First-principles data

ordered CaSe0.75Te0.25 (I4/mmm, No. 139) / PET-MAD-S 1.6 (machine-learned potential) (remark: without LO-TO splitting) / maximum zone-center phonon frequency (no LO-TO splitting): 226 cm⁻¹